Calculated properties

gas-phase dissociation SiH2(PMe3) → SiH2 + PMe3; r²SCAN-D4//ωB97X-D3(BJ) (remark: not checked against measurements); bond dissociation energy at 0 K 1.93 eV
anatase TiO2 supercell of 16 formula units with 2 Ti replaced by Er and 1 O vacancy, most favorable arrangement found, cell and ions relaxed, space group Pm, axes referred to ideal anatase, a ≤ b; LDA (remark: not checked against measurements; the anatase cell is probably only metastable; functionals disagree on whether it's polar; includes local shifts around the defects); avg. Ti polar shift ∥ a 0.000 Å; mean polar off-centring of titanium along the b axis 0.014 Å; mean polar off-centring of titanium along the c axis 0.006 Å
molecular O2 at an interstitial site in a-In-Zn-O (In:Zn atomic ratio 2:1), at a void-edge site hosting molecular O2 (S = 1) at q = 0, neither O coordinated to a metal, E_F = E_C, O2 gas reference; DD-PBE0 (remark: a learned potential made the glass; not checked against measurements, and a related check on crystals missed; without dispersion; one site in one model); defect formation energy, q = 0 0.58 eV; defect formation energy, q = -1 -0.31 eV; defect formation energy, q = -2 -0.26 eV
vapor-phase WOCl4(C2H4) splitting into neutral WOCl4 and C2H4 fragments; ωB97M-V//ωB97X-D3(BJ) (remark: not checked against measurements); bond dissociation energy at 0 K 0.28 eV
β-phase ZrF4(-111), reaction ZrCl2* + 2 F* → Zr vacancy + ZrF2Cl2(g) at a top Zr atom (originally bonded to 6 F), in-plane supercell area: 1.80 nm2; HSE06-D3(BJ)//r²SCAN+rVV10 (remark: not checked against measurements); desorption energy of the volatile etch product 2.16 eV
the aqueous equilibrium [WO2(H2PO4)(OH)(H2O)2] ⇌ [WO2(HPO4)(OH)(H2O)2]⁻ + H⁺, ligand, in any protonation state: phosphate; ωB97M-V/SMD//B3LYP-D4 with no outer waters and a literature proton hydration energy (remark: this method missed its lab check; the method's mean absolute error on like measurements is 4.1 log units); ionisation constant pKa at 25 °C -1.9; Δ_rG° at 25 °C -10.6 kJ/mol
high-pressure orthorhombic WO2; rev-vdW-DF2 (remark: on a k-mesh that can miss the band edges); theoretical electronic band gap 0.6 eV
second intermediate in the aqueous cleavage of the Si-O bond of SiF3-OPO(OH)2 (a cluster model of phosphosilicate glass) by HF2⁻, 3 further explicit waters, etchant at 1 mol/L, associative path; at this point: adduct; ωB97M-V/SMD//B3LYP-D4; bond order (Wiberg) of the Si–O linkage to the departing fragment 0.62; net atomic charge of the silicon centre from intrinsic atomic orbitals 2.02 e; intrinsic atomic orbital (IAO) charge of the departing oxygen -0.98 e
clean tungsten (110) surface, Mo(CO)6 adsorbed, 1.13 nm² periodic slab model; rev-vdW-DF2//r²SCAN+rVV10 (remark: this method missed its lab check on desorption; the adsorbed molecule has a nearly broken bond); molecular adsorption energy (negative if bound) -4.76 eV
a (001) superlattice of anatase TiO2 and ZrO2, 3 and 1 cation planes in turn, stress-free, space group C2; DD-PBE0 on r²SCAN+rVV10 geometries (remark: not checked against measurements; its symmetry isn't settled); theoretical electronic band gap 3.7 eV
rock-salt MgO with 2 Be for Mg in 16 formula units, one quasi-random cell, (001) film at 0% biaxial strain, space group Cm; LDA (remark: not checked against measurements); energy of the strained cell relative to the stress-free cell 0.0 meV per formula unit; in-plane stress (σ_xx + σ_yy)/2 (tensile positive) 0.0 GPa
Hf0.5Zr0.5O2 with vanadium on 12.5% of its cation sites and charge-compensating vacancies on 3.12% of its cation sites, in the polar orthorhombic Pca2_1 phase, fully relaxed, single Zr14Hf13V4O64 SQS; LDA (remark: not checked against measurements); theoretical electronic band gap (counting any defect levels) 1.6 eV
extra B atom at an interstitial site in an m-ZrO2(010) stack between TiN(001) electrodes, O-enriched by 5.5 per nm², interface 1, 1.2 Å from the electrode's surface plane, 9.2×10¹³ /cm²; r²SCAN (remark: one site in one model; includes a wider rearrangement of the stack; not checked against measurements); formation energy at the electrode's Fermi level (against α-rhombohedral B) -1.33 eV
HfO2:Ti (6.25 cat%) in the monoclinic P21/c phase, 0% biaxial strain relative to the polar phase's (111) plane, lowest-energy orientation for this phase, one Hf30Ti2O64 SQS cell; HSE06 on r²SCAN+rVV10 geometries (remark: not checked against measurements; the monoclinic phase is strongly distorted); relative energy with respect to the ferroelectric Pca2_1 film -9.7 meV per formula unit
freestanding HfO2 membrane with (100) faces and 6 cation layers, derived from the antipolar orthorhombic Pbca polymorph, indexing cell 10.0 Å × 5.2 Å × 5.0 Å, H2O uptake of 1 per 26 Å² per side; r²SCAN+rVV10 (remark: not checked against measurements; sensitive to the arrangement of H; the k-mesh can miss a band edge); electron affinity measured from the bulk E_C to the mean of the two surface vacuum levels 2.15 eV
clean molybdenum (110) surface, reaction Ru(tmm)(CO)3 → Ru(tmm)(CO)2* + CO* (Ru(tmm)(CO)3 = tricarbonyl(trimethylenemethane)ruthenium) at a full inhibitor layer of butylphosphonic acid (bound by BuPO3H2 → PC4H10O3* + ½ H2; 5.9 per nm²), less one molecule per cell,, 1.54 nm² supercell, gas pressure 10 Pa; transition-state theory on rev-vdW-DF2//r²SCAN+rVV10 (remark: not checked against measurements; a structure isn't fully relaxed; from a constrained structure, not a true saddle; the final products' energy is unknown; the inhibitors move aside, over an unknown barrier; the reference layer relaxed to a lower form; with estimated vibrations); log10 of the site-normalised net rate (s⁻¹) at 150 °C, parallel reactions not considered -84.3; log10 of the site-normalised net rate (s⁻¹) at 250 °C, parallel reactions not considered -68.7; log10 of the site-normalised net rate (s⁻¹) at 350 °C, parallel reactions not considered -58.1